Relaxed structures from a DFT study of Ti substituting for Ni at the Σ7 (321)[-111] symmetric tilt grain boundary in CsCl-type NiAl

They can include metastable forms and reference structures, such as a clean host or a free molecule. Learned potentials proposed many of the starting structures, and made any amorphous part.

A periodic cell (Al102Ni101Ti, net moment 1.2 μB), relaxed in r2SCAN with the first 30 atoms held:
204
Lattice="8.267 -6.1864 0 6.6136 6.1864 0 0 0 26.4882" pbc="T T T"
Ni 4.889 -1.065 0.619
Ni 9.85 -1.065 0.619
Al 2.415 -1.02 0.623
Al 7.375 -1.02 0.623
Al 12.336 -1.02 0.623
Ni 6.543 5.121 0.619
Al 7.396 -4.945 1.087
Al 4.09 1.241 1.087
Al 9.05 1.241 1.087
Ni 1.607 1.285 1.193
Ni 6.567 1.285 1.193
Ni 11.527 1.285 1.193
Al 2.444 1.019 24.663
Al 7.404 1.019 24.663
Al 12.364 1.019 24.663
Ni 3.351 -1.249 24.97
Al 5.839 -1.201 24.968
Ni 8.311 -1.249 24.97
Al 10.8 -1.201 24.968
Ni 13.272 -1.249 24.97
Al 7.493 4.985 24.968
Ni 8.145 -5.233 25.117
Ni 4.839 0.953 25.117
Ni 9.799 0.953 25.117
Ni 6.596 -3.211 26.038
Al 9.125 -3.242 26.006
Al 5.818 2.944 26.006
Al 10.779 2.944 26.006
Ni 3.29 2.975 26.038
Ni 8.25 2.975 26.038
Al 3.999 -2.76 2.133
Ni 6.433 -2.795 2.07
Al 8.959 -2.759 2.135
Ni 11.394 -2.795 2.064
Al 5.653 3.427 2.131
Ni 8.087 3.391 2.066
Al 0.772 -0.524 2.793
Ni 3.266 -0.492 2.768
Al 5.735 -0.527 2.794
Ni 8.229 -0.495 2.776
Al 10.693 -0.527 2.796
Ni 13.189 -0.494 2.773
Ni 8.151 -4.542 3.522
Al 2.376 1.643 3.542
Ni 4.847 1.644 3.515
Al 7.34 1.641 3.547
Ni 9.806 1.643 3.521
Al 12.3 1.64 3.55
Al 7.357 -2.329 4.318
Al 12.317 -2.326 4.309
Ni 6.547 3.853 4.345
Al 9.008 3.858 4.308
Ni 4.889 -2.339 4.352
Ni 9.855 -2.338 4.354
Ni 1.594 -0.129 5.063
Al 4.066 -0.13 5.068
Ni 6.551 -0.13 5.069
Al 9.028 -0.132 5.084
Ni 11.515 -0.134 5.066
Al 13.99 -0.129 5.086
Al 9.019 -4.127 5.847
Ni 3.234 2.069 5.829
Al 5.716 2.065 5.834
Ni 8.197 2.072 5.849
Al 10.673 2.053 5.838
Ni 6.548 -4.123 5.854
Ni 3.272 -1.932 6.588
Al 5.744 -1.915 6.621
Ni 8.22 -1.924 6.61
Al 10.695 -1.915 6.633
Ni 4.913 4.259 6.596
Al 7.391 4.277 6.612
Al 2.403 0.287 7.343
Ni 4.871 0.281 7.336
Al 7.364 0.284 7.347
Al 12.318 0.275 7.344
Ni 8.185 -5.908 7.395
Ni 9.824 0.284 7.378
Al 7.385 -3.703 8.14
Al 4.061 2.476 8.102
Ni 6.558 2.523 8.148
Al 9.035 2.491 8.142
Ni 11.514 2.5 8.14
Ni 9.848 -3.689 8.162
Al 4.11 -1.492 8.909
Ni 6.615 -1.52 8.921
Al 9.079 -1.484 8.945
Ni 11.584 -1.512 8.935
Al 5.768 4.701 8.936
Ni 8.262 4.697 8.876
Ni 3.183 0.662 9.621
Al 5.695 0.666 9.561
Ni 8.137 0.693 9.615
Al 10.658 0.689 9.612
Ni 13.087 0.696 9.598
Al 0.721 0.644 9.665
Ni 4.929 2.868 10.338
Al 5.769 -3.269 10.433
Ni 8.25 -3.245 10.433
Al 10.738 -3.249 10.417
Ni 9.915 2.969 10.424
Al 7.426 3.022 10.458
Ni 5.011 -1.094 11.233
Al 2.482 -1.075 11.336
Al 7.467 -1.082 11.32
Ni 10.017 -1.097 11.32
Al 12.499 -1.131 11.275
Ni 6.551 1.106 11.703
Al 7.352 -5.082 11.809
Al 4.092 1.094 11.777
Al 9.057 1.111 11.763
Ni 11.504 1.073 11.806
Ni 1.595 1.202 11.783
Ni 6.763 5.172 11.927
Al 5.827 3.11 12.647
Al 4.154 -2.86 12.722
Ni 6.644 -2.877 12.733
Al 9.065 -2.898 12.737
Ni 11.586 -2.932 12.752
Ni 8.368 3.207 12.782
Ni 8.328 -5.055 13.924
Al 2.536 1.146 13.914
Al 7.479 1.099 13.889
Ni 5.006 1.179 13.927
Ni 9.944 1.254 13.928
Al 12.405 1.391 13.942
Ti 13.172 -1.098 14.084
Al 10.567 -1.12 14.235
Al 5.784 -1.127 14.254
Al 7.573 5.013 14.312
Ni 3.371 -1.154 14.502
Ni 8.213 -1.215 14.495
Ni 3.444 2.942 15.316
Ni 8.417 2.876 15.349
Al 9.192 -3.331 15.391
Ni 6.767 -3.215 15.365
Al 5.911 2.858 15.378
Al 10.835 2.916 15.421
Ni 6.607 0.579 16.043
Ni 11.548 0.569 15.999
Al 7.455 -5.533 16.084
Ni 1.681 0.597 16.054
Al 4.159 0.621 16.076
Al 9.095 0.596 16.064
Ni 6.711 4.645 16.726
Al 2.56 -1.568 16.83
Ni 10.014 -1.568 16.782
Al 12.491 -1.554 16.817
Ni 5.058 -1.545 16.805
Al 7.522 -1.55 16.863
Al 5.846 -3.796 17.582
Ni 8.319 -3.785 17.624
Al 10.813 -3.791 17.58
Ni 5.009 2.387 17.617
Al 7.499 2.392 17.579
Ni 9.974 2.371 17.617
Ni 3.36 0.177 18.335
Ni 8.328 0.185 18.349
Al 10.808 0.167 18.347
Ni 13.284 0.178 18.349
Al 0.882 0.169 18.353
Al 5.846 0.177 18.364
Al 4.2 -2.033 19.12
Ni 6.675 -2.042 19.131
Al 9.168 -2.027 19.124
Ni 11.651 -2.042 19.11
Ni 8.329 4.142 19.11
Al 5.863 4.158 19.104
Al 7.494 -4.257 19.895
Ni 9.965 -4.243 19.863
Al 4.187 1.927 19.892
Ni 6.658 1.948 19.87
Al 9.147 1.931 19.896
Ni 11.617 1.941 19.864
Al 2.571 -0.292 20.603
Al 7.534 -0.288 20.61
Al 12.493 -0.291 20.607
Ni 5.064 -0.281 20.659
Ni 10.027 -0.277 20.657
Ni 6.715 5.908 20.66
Al 5.858 -2.503 21.408
Al 10.821 -2.502 21.4
Ni 5.039 3.647 21.445
Al 7.515 3.687 21.402
Ni 8.344 -2.54 21.457
Ni 9.998 3.646 21.457
Ni 6.605 -4.714 22.155
Al 9.128 -4.747 22.213
Al 5.819 1.439 22.215
Al 10.781 1.439 22.215
Ni 3.298 1.472 22.156
Ni 8.258 1.476 22.161
Ni 1.832 -0.738 22.855
Al 4.256 -0.679 22.894
Ni 6.794 -0.737 22.858
Al 9.218 -0.679 22.893
Ni 11.753 -0.74 22.855
Al 5.909 5.507 22.893
Al 7.476 -3.113 23.736
Ni 4.993 -3.013 23.663
Ni 9.953 -3.01 23.66
Al 4.169 3.076 23.733
Al 9.129 3.076 23.736
Ni 6.646 3.177 23.659

A slab (Al102Ni101Ti), relaxed in r2SCAN with the first 30 atoms held:
204
Lattice="8.267 -6.1864 0 6.6136 6.1864 0 0 0 38.38" pbc="T T F"
Al 2.469 1.008 17.353
Al 7.429 1.008 17.353
Al 12.389 1.008 17.353
Ni 3.372 -1.266 17.664
Ni 8.333 -1.266 17.664
Ni 13.293 -1.266 17.664
Al 5.861 -1.213 17.665
Al 10.822 -1.213 17.665
Al 7.515 4.973 17.665
Ni 8.164 -5.253 17.869
Ni 4.858 0.933 17.869
Ni 9.818 0.933 17.869
Al 9.157 -3.253 18.703
Ni 6.627 -3.219 18.742
Al 5.85 2.933 18.703
Al 10.81 2.933 18.703
Ni 3.32 2.967 18.742
Ni 8.281 2.967 18.742
Ni 4.914 -1.077 19.807
Ni 9.875 -1.077 19.807
Al 2.439 -1.022 19.806
Al 7.399 -1.022 19.806
Al 12.36 -1.022 19.806
Ni 6.568 5.109 19.807
Al 7.417 -4.951 20.29
Al 4.11 1.235 20.29
Al 9.071 1.235 20.29
Ni 1.628 1.28 20.394
Ni 6.588 1.28 20.394
Ni 11.548 1.28 20.394
Al 2.546 0.943 6.488
Al 7.506 0.943 6.488
Al 12.467 0.943 6.488
Ni 8.287 -5.303 6.647
Ni 4.981 0.883 6.647
Ni 9.941 0.883 6.647
Al 5.888 -1.257 7.115
Al 10.848 -1.257 7.115
Al 7.542 4.929 7.115
Ni 3.403 -1.179 7.312
Ni 8.363 -1.179 7.312
Ni 13.323 -1.179 7.312
Al 9.189 -3.422 7.821
Al 5.882 2.764 7.821
Al 10.842 2.764 7.821
Ni 6.74 -3.413 7.938
Ni 3.433 2.773 7.938
Ni 8.393 2.773 7.938
Al 4.208 0.541 8.792
Al 9.169 0.54 8.792
Al 14.129 0.54 8.792
Ni 1.72 0.553 8.776
Ni 6.68 0.553 8.776
Ni 11.64 0.553 8.776
Al 2.571 -1.677 9.488
Ni 5.059 -1.708 9.464
Al 7.531 -1.677 9.488
Ni 10.019 -1.708 9.464
Al 12.491 -1.677 9.488
Ni 6.713 4.478 9.464
Al 5.896 -3.88 10.235
Al 2.589 2.306 10.235
Al 7.549 2.306 10.235
Ni 8.39 -3.879 10.258
Ni 5.084 2.307 10.258
Ni 10.044 2.307 10.258
Al 0.907 0.08 11.031
Ni 3.385 0.081 11.032
Al 5.867 0.08 11.031
Ni 8.345 0.081 11.032
Al 10.828 0.08 11.031
Ni 13.305 0.081 11.032
Al 4.228 -2.114 11.799
Ni 6.705 -2.129 11.773
Al 9.188 -2.114 11.799
Ni 11.665 -2.129 11.773
Al 5.882 4.072 11.799
Ni 8.358 4.058 11.773
Ni 9.999 -4.316 12.544
Ni 6.692 1.87 12.544
Ni 11.652 1.87 12.544
Al 7.527 -4.33 12.554
Al 4.22 1.856 12.554
Al 9.18 1.856 12.554
Al 2.592 -0.36 13.291
Al 7.552 -0.36 13.29
Al 12.512 -0.36 13.29
Ni 5.08 -0.336 13.336
Ni 10.04 -0.336 13.335
Ni 6.733 5.85 13.335
Al 5.884 -2.558 14.078
Ni 8.364 -2.602 14.127
Al 10.845 -2.558 14.078
Ni 5.058 3.585 14.128
Al 7.538 3.629 14.078
Ni 10.018 3.585 14.127
Ni 6.634 -4.76 14.835
Ni 3.327 1.427 14.835
Ni 8.287 1.427 14.834
Al 9.156 -4.796 14.897
Al 5.85 1.391 14.897
Al 10.81 1.391 14.897
Ni 1.854 -0.791 15.54
Ni 6.814 -0.79 15.54
Ni 11.774 -0.791 15.54
Al 4.277 -0.73 15.575
Al 9.237 -0.729 15.575
Al 5.93 5.457 15.575
Ni 5.026 -3.039 16.346
Ni 9.987 -3.038 16.346
Ni 6.68 3.148 16.346
Al 7.508 -3.149 16.428
Al 4.201 3.037 16.428
Al 9.162 3.037 16.428
Al 4.008 -2.75 21.326
Ni 6.445 -2.781 21.264
Al 8.968 -2.752 21.329
Ni 11.405 -2.782 21.261
Al 5.659 3.437 21.325
Ni 8.098 3.407 21.256
Al 0.785 -0.5 21.993
Ni 3.281 -0.475 21.966
Al 5.745 -0.503 21.99
Ni 8.24 -0.481 21.965
Al 10.706 -0.505 21.994
Ni 13.203 -0.478 21.969
Ni 8.153 -4.516 22.733
Ni 4.846 1.671 22.722
Al 7.34 1.669 22.745
Ni 9.804 1.671 22.723
Al 2.381 1.669 22.756
Al 12.302 1.666 22.756
Ni 4.888 -2.284 23.542
Al 7.353 -2.291 23.518
Al 12.313 -2.29 23.518
Ni 6.542 3.901 23.536
Al 9.005 3.9 23.508
Ni 9.849 -2.294 23.551
Ni 1.592 -0.085 24.287
Al 4.062 -0.074 24.293
Ni 6.55 -0.085 24.278
Al 9.02 -0.085 24.287
Ni 11.509 -0.093 24.291
Al 13.981 -0.081 24.304
Al 9 -4.073 25.049
Al 5.691 2.12 25.032
Ni 8.174 2.121 25.037
Al 10.654 2.114 25.028
Ni 6.524 -4.064 25.064
Ni 3.215 2.123 25.063
Ni 8.191 -1.853 25.817
Al 10.671 -1.852 25.839
Ni 3.236 -1.848 25.796
Al 5.714 -1.841 25.826
Ni 4.881 4.33 25.821
Al 7.362 4.344 25.817
Ni 8.185 -5.829 26.633
Ni 9.818 0.35 26.591
Al 2.4 0.364 26.602
Ni 4.868 0.371 26.605
Al 7.35 0.36 26.579
Al 12.316 0.351 26.589
Ni 4.848 -3.615 27.304
Ni 9.807 -3.62 27.341
Ni 6.503 2.577 27.311
Al 8.991 2.567 27.309
Al 7.343 -3.626 27.359
Al 4.03 2.563 27.358
Al 4.065 -1.398 28.12
Ni 6.56 -1.405 28.127
Al 9.016 -1.412 28.143
Ni 8.198 4.778 28.097
Ni 11.507 -1.416 28.154
Al 5.712 4.785 28.152
Al 10.657 0.798 28.841
Al 9.011 -5.379 28.938
Al 5.705 0.811 28.877
Ni 8.192 0.793 28.875
Ni 13.138 0.759 28.892
Ni 3.23 0.79 28.958
Al 5.676 -3.182 29.569
Al 10.617 -3.189 29.619
Ni 4.844 3.04 29.626
Al 7.331 3.039 29.566
Ni 9.804 2.996 29.556
Ni 8.161 -3.166 29.653
Al 2.453 -1.031 30.434
Ni 4.936 -0.96 30.422
Ni 9.878 -0.914 30.427
Al 7.349 -0.911 30.511
Ni 6.566 5.28 30.519
Al 12.301 -0.973 30.561
Ni 6.584 1.346 31.035
Ni 11.419 1.273 31.015
Al 7.186 -4.957 31.255
Al 4.202 1.19 31.279
Al 9.001 1.226 31.26
Ti 1.542 1.175 31.599
Ni 6.431 -2.785 31.726
Ni 8.115 3.393 31.724
Ni 11.353 -2.918 31.787
Al 4.014 -2.786 31.871
Al 5.682 3.428 31.923
Al 8.913 -2.537 31.961

A slab (Al102Ni101Ti), relaxed in r2SCAN with the first 30 atoms held:
204
Lattice="8.267 -6.1864 0 6.6136 6.1864 0 0 0 38.38" pbc="T T F"
Al 2.469 1.008 17.353
Al 7.429 1.008 17.353
Al 12.389 1.008 17.353
Ni 3.372 -1.266 17.664
Ni 8.333 -1.266 17.664
Ni 13.293 -1.266 17.664
Al 5.861 -1.213 17.665
Al 10.822 -1.213 17.665
Al 7.515 4.973 17.665
Ni 8.164 -5.253 17.869
Ni 4.858 0.933 17.869
Ni 9.818 0.933 17.869
Al 9.157 -3.253 18.703
Ni 6.627 -3.219 18.742
Al 5.85 2.933 18.703
Al 10.81 2.933 18.703
Ni 3.32 2.967 18.742
Ni 8.281 2.967 18.742
Ni 4.914 -1.077 19.807
Ni 9.875 -1.077 19.807
Al 2.439 -1.022 19.806
Al 7.399 -1.022 19.806
Al 12.36 -1.022 19.806
Ni 6.568 5.109 19.807
Al 7.417 -4.951 20.29
Al 4.11 1.235 20.29
Al 9.071 1.235 20.29
Ni 1.628 1.28 20.394
Ni 6.588 1.28 20.394
Ni 11.548 1.28 20.394
Ti 4.822 1.049 6.18
Al 2.248 0.956 6.359
Al 7.539 0.965 6.437
Al 12.409 0.933 6.483
Ni 8.165 -5.313 6.677
Ni 9.955 0.879 6.661
Al 5.91 -1.266 7.133
Al 10.83 -1.285 7.106
Al 7.512 4.929 7.139
Ni 3.428 -1.067 7.226
Ni 8.366 -1.167 7.316
Ni 13.291 -1.214 7.302
Al 9.147 -3.423 7.836
Ni 3.449 2.715 7.809
Al 10.827 2.798 7.802
Al 5.925 2.776 7.924
Ni 6.702 -3.436 7.965
Ni 8.403 2.778 7.954
Al 9.165 0.543 8.793
Ni 11.637 0.535 8.782
Al 14.118 0.514 8.819
Ni 1.727 0.557 8.756
Al 4.232 0.554 8.762
Ni 6.683 0.553 8.759
Al 2.582 -1.665 9.457
Ni 5.057 -1.716 9.47
Al 7.525 -1.683 9.488
Ni 10.019 -1.71 9.465
Al 12.483 -1.707 9.476
Ni 6.721 4.48 9.499
Al 5.892 -3.889 10.244
Al 2.592 2.304 10.21
Ni 8.391 -3.88 10.265
Ni 5.083 2.298 10.297
Al 7.553 2.301 10.252
Ni 10.049 2.315 10.256
Al 0.917 0.084 11.029
Ni 3.399 0.086 11.007
Al 5.875 0.074 11.026
Ni 8.344 0.075 11.025
Al 10.826 0.076 11.032
Ni 13.3 0.065 11.041
Al 4.229 -2.113 11.797
Ni 6.708 -2.138 11.783
Al 9.189 -2.116 11.798
Ni 11.667 -2.141 11.766
Al 5.885 4.067 11.811
Ni 8.364 4.063 11.769
Ni 9.997 -4.315 12.539
Ni 11.65 1.869 12.545
Al 7.526 -4.336 12.555
Al 4.216 1.85 12.562
Ni 6.691 1.862 12.563
Al 9.179 1.856 12.552
Al 2.594 -0.356 13.281
Al 7.554 -0.363 13.29
Al 12.508 -0.366 13.293
Ni 5.083 -0.34 13.332
Ni 10.037 -0.336 13.331
Ni 6.733 5.849 13.337
Al 5.882 -2.561 14.08
Ni 8.361 -2.604 14.128
Al 10.843 -2.558 14.076
Ni 5.057 3.58 14.131
Al 7.539 3.629 14.078
Ni 10.014 3.586 14.12
Ni 6.633 -4.762 14.832
Ni 3.324 1.425 14.838
Ni 8.283 1.426 14.837
Al 9.156 -4.797 14.897
Al 5.846 1.386 14.906
Al 10.808 1.389 14.896
Ni 1.855 -0.79 15.537
Ni 6.815 -0.795 15.54
Ni 11.775 -0.793 15.542
Al 4.275 -0.733 15.572
Al 9.237 -0.731 15.573
Al 5.93 5.457 15.576
Ni 5.025 -3.039 16.346
Ni 9.985 -3.038 16.345
Ni 6.679 3.148 16.346
Al 7.507 -3.151 16.428
Al 4.2 3.038 16.429
Al 9.161 3.038 16.427
Al 4.008 -2.75 21.327
Ni 6.446 -2.78 21.259
Al 8.969 -2.75 21.327
Ni 11.406 -2.78 21.261
Al 5.662 3.436 21.327
Ni 8.099 3.407 21.26
Al 0.785 -0.502 21.992
Ni 3.281 -0.479 21.967
Al 5.745 -0.502 21.992
Ni 8.241 -0.478 21.967
Al 10.705 -0.502 21.992
Ni 13.201 -0.479 21.967
Ni 8.153 -4.515 22.727
Ni 4.846 1.671 22.727
Ni 9.806 1.672 22.727
Al 2.381 1.669 22.752
Al 7.342 1.669 22.752
Al 12.302 1.669 22.752
Ni 4.891 -2.286 23.543
Al 7.354 -2.288 23.515
Ni 9.851 -2.286 23.544
Al 12.314 -2.288 23.516
Ni 6.544 3.9 23.544
Al 9.007 3.899 23.516
Ni 1.589 -0.087 24.286
Al 4.061 -0.08 24.293
Ni 6.549 -0.087 24.286
Al 9.021 -0.08 24.293
Ni 11.51 -0.087 24.286
Al 13.981 -0.08 24.293
Al 9 -4.068 25.035
Al 5.693 2.118 25.035
Al 10.653 2.119 25.035
Ni 6.523 -4.063 25.051
Ni 3.216 2.123 25.052
Ni 8.176 2.123 25.052
Ni 3.231 -1.849 25.814
Al 5.712 -1.846 25.832
Ni 8.191 -1.849 25.814
Al 10.672 -1.846 25.832
Ni 4.884 4.337 25.814
Al 7.365 4.34 25.832
Ni 8.176 -5.825 26.602
Al 2.396 0.36 26.588
Ni 4.869 0.362 26.602
Al 7.356 0.36 26.588
Ni 9.829 0.362 26.602
Al 12.316 0.36 26.588
Ni 4.846 -3.621 27.323
Al 7.336 -3.621 27.339
Ni 9.806 -3.621 27.323
Al 4.029 2.566 27.339
Ni 6.499 2.565 27.323
Al 8.99 2.566 27.339
Al 4.061 -1.401 28.136
Ni 6.554 -1.397 28.135
Al 9.021 -1.401 28.136
Ni 11.514 -1.397 28.135
Al 5.715 4.785 28.136
Ni 8.207 4.789 28.135
Al 9.004 -5.382 28.884
Ni 3.228 0.773 28.905
Al 5.697 0.805 28.884
Ni 8.189 0.773 28.905
Al 10.658 0.805 28.884
Ni 13.149 0.773 28.905
Al 5.677 -3.171 29.576
Ni 8.15 -3.156 29.598
Al 10.637 -3.171 29.576
Ni 4.844 3.03 29.598
Al 7.331 3.016 29.576
Ni 9.804 3.03 29.598
Ni 4.91 -0.939 30.438
Ni 9.87 -0.939 30.438
Ni 6.563 5.247 30.438
Al 2.399 -0.943 30.557
Al 7.359 -0.943 30.556
Al 12.319 -0.943 30.556
Ni 1.573 1.299 31.058
Ni 6.533 1.299 31.058
Ni 11.493 1.299 31.058
Al 7.365 -4.97 31.259
Al 4.058 1.216 31.259
Al 9.019 1.216 31.259
Ni 6.456 -2.831 31.721
Ni 11.416 -2.831 31.721
Ni 8.109 3.356 31.721
Al 4.021 -2.767 31.887
Al 8.982 -2.767 31.886
Al 5.675 3.419 31.887

A slab (Al102Ni101Ti), relaxed in r2SCAN with the first 30 atoms held:
204
Lattice="8.267 -6.1864 0 6.6136 6.1864 0 0 0 38.38" pbc="T T F"
Al 2.469 1.008 17.353
Al 7.429 1.008 17.353
Al 12.389 1.008 17.353
Ni 3.372 -1.266 17.664
Ni 8.333 -1.266 17.664
Ni 13.293 -1.266 17.664
Al 5.861 -1.213 17.665
Al 10.822 -1.213 17.665
Al 7.515 4.973 17.665
Ni 8.164 -5.253 17.869
Ni 4.858 0.933 17.869
Ni 9.818 0.933 17.869
Al 9.157 -3.253 18.703
Ni 6.627 -3.219 18.742
Al 5.85 2.933 18.703
Al 10.81 2.933 18.703
Ni 3.32 2.967 18.742
Ni 8.281 2.967 18.742
Ni 4.914 -1.077 19.807
Ni 9.875 -1.077 19.807
Al 2.439 -1.022 19.806
Al 7.399 -1.022 19.806
Al 12.36 -1.022 19.806
Ni 6.568 5.109 19.807
Al 7.417 -4.951 20.29
Al 4.11 1.235 20.29
Al 9.071 1.235 20.29
Ni 1.628 1.28 20.394
Ni 6.588 1.28 20.394
Ni 11.548 1.28 20.394
Al 2.546 0.943 6.488
Al 7.507 0.943 6.488
Al 12.467 0.943 6.488
Ni 8.288 -5.303 6.647
Ni 4.981 0.883 6.647
Ni 9.941 0.883 6.647
Al 5.888 -1.257 7.115
Al 10.849 -1.257 7.114
Al 7.542 4.929 7.114
Ni 3.403 -1.179 7.312
Ni 8.363 -1.179 7.312
Ni 13.323 -1.179 7.312
Al 9.189 -3.422 7.821
Al 5.882 2.764 7.821
Al 10.843 2.764 7.821
Ni 6.74 -3.413 7.938
Ni 3.433 2.773 7.938
Ni 8.393 2.773 7.938
Al 4.208 0.54 8.791
Al 9.169 0.54 8.791
Al 14.129 0.54 8.791
Ni 1.72 0.553 8.776
Ni 6.68 0.553 8.776
Ni 11.64 0.553 8.776
Al 2.571 -1.677 9.488
Ni 5.059 -1.708 9.463
Al 7.531 -1.677 9.488
Ni 10.02 -1.708 9.464
Al 12.491 -1.677 9.488
Ni 6.713 4.478 9.463
Al 5.896 -3.88 10.235
Al 2.589 2.306 10.235
Al 7.549 2.306 10.235
Ni 8.39 -3.879 10.258
Ni 5.084 2.307 10.258
Ni 10.044 2.307 10.258
Al 0.907 0.08 11.031
Ni 3.385 0.081 11.032
Al 5.867 0.08 11.031
Ni 8.345 0.081 11.032
Al 10.828 0.08 11.031
Ni 13.305 0.081 11.032
Al 4.228 -2.114 11.799
Ni 6.705 -2.129 11.773
Al 9.189 -2.114 11.799
Ni 11.665 -2.129 11.773
Al 5.882 4.072 11.799
Ni 8.358 4.057 11.773
Ni 9.999 -4.316 12.544
Ni 6.692 1.87 12.544
Ni 11.652 1.87 12.544
Al 7.527 -4.33 12.554
Al 4.22 1.856 12.554
Al 9.18 1.856 12.554
Al 2.592 -0.36 13.29
Al 7.552 -0.36 13.29
Al 12.512 -0.36 13.29
Ni 5.08 -0.336 13.336
Ni 10.04 -0.337 13.336
Ni 6.733 5.85 13.336
Al 5.884 -2.558 14.078
Ni 8.364 -2.602 14.127
Al 10.845 -2.558 14.078
Ni 5.058 3.585 14.127
Al 7.538 3.629 14.078
Ni 10.018 3.585 14.128
Ni 6.634 -4.76 14.834
Ni 3.327 1.427 14.835
Ni 8.287 1.426 14.834
Al 9.156 -4.796 14.897
Al 5.85 1.391 14.897
Al 10.81 1.391 14.897
Ni 1.854 -0.791 15.539
Ni 6.814 -0.791 15.539
Ni 11.774 -0.791 15.539
Al 4.277 -0.729 15.575
Al 9.237 -0.73 15.575
Al 5.93 5.457 15.575
Ni 5.026 -3.038 16.346
Ni 9.986 -3.038 16.346
Ni 6.68 3.148 16.346
Al 7.508 -3.149 16.428
Al 4.201 3.037 16.428
Al 9.161 3.037 16.428
Al 4.007 -2.751 21.326
Ni 6.446 -2.78 21.262
Ni 11.405 -2.779 21.26
Al 8.967 -2.75 21.328
Al 5.661 3.436 21.328
Ni 8.1 3.403 21.258
Al 0.783 -0.504 21.991
Ni 3.281 -0.478 21.967
Al 5.746 -0.501 21.995
Ni 8.24 -0.478 21.968
Al 10.704 -0.502 21.991
Ni 13.199 -0.479 21.967
Ni 8.15 -4.516 22.726
Al 2.38 1.669 22.749
Ni 4.846 1.673 22.73
Ni 9.806 1.67 22.727
Al 7.34 1.669 22.755
Al 12.301 1.669 22.753
Ni 4.89 -2.288 23.54
Al 7.353 -2.286 23.52
Ni 9.851 -2.283 23.545
Al 12.314 -2.286 23.519
Ni 6.542 3.9 23.542
Al 9.004 3.897 23.514
Ni 1.584 -0.088 24.28
Al 4.059 -0.082 24.291
Ni 6.549 -0.084 24.296
Al 9.018 -0.081 24.294
Ni 11.504 -0.084 24.282
Al 13.975 -0.084 24.291
Al 8.995 -4.065 25.026
Ni 3.213 2.124 25.047
Al 5.694 2.122 25.044
Al 10.653 2.119 25.036
Ni 6.521 -4.064 25.057
Ni 8.179 2.121 25.06
Ni 3.224 -1.855 25.812
Al 5.71 -1.847 25.829
Ni 8.193 -1.843 25.832
Al 10.674 -1.839 25.838
Ni 4.879 4.338 25.831
Al 7.36 4.339 25.831
Ni 8.173 -5.82 26.587
Al 2.391 0.354 26.575
Ni 4.865 0.359 26.596
Al 7.356 0.363 26.605
Ni 9.826 0.363 26.591
Al 12.313 0.356 26.591
Ni 4.855 -3.627 27.322
Ni 9.801 -3.627 27.292
Al 4.031 2.567 27.331
Ni 6.51 2.561 27.347
Al 8.988 2.564 27.347
Al 7.343 -3.612 27.352
Al 4.057 -1.413 28.117
Ni 6.544 -1.4 28.133
Al 5.709 4.788 28.136
Ni 8.194 4.787 28.133
Al 9.016 -1.398 28.157
Ni 11.501 -1.386 28.182
Al 8.998 -5.371 28.859
Ni 3.226 0.759 28.873
Al 5.689 0.8 28.885
Al 10.651 0.819 28.871
Ni 13.164 0.808 28.904
Ni 8.187 0.79 28.954
Al 10.638 -3.227 29.534
Al 5.668 -3.179 29.595
Ni 4.833 3.01 29.59
Al 7.32 3.03 29.61
Ni 9.798 3.039 29.601
Ni 8.156 -3.14 29.657
Ni 4.863 -0.966 30.415
Ni 6.594 5.276 30.423
Al 2.407 -0.926 30.514
Al 7.242 -0.933 30.547
Al 12.475 -0.944 30.551
Ti 9.902 -0.963 30.822
Ni 1.575 1.274 31.037
Ni 6.482 1.318 31.085
Ni 11.413 1.256 31.08
Al 4.042 1.204 31.238
Al 7.331 -4.982 31.256
Al 8.913 1.409 31.374
Ni 11.343 -2.808 31.709
Ni 6.429 -2.827 31.759
Ni 8.055 3.514 31.769
Al 4.006 -2.733 31.905
Al 5.634 3.426 31.905
Al 8.881 -3.036 32.152
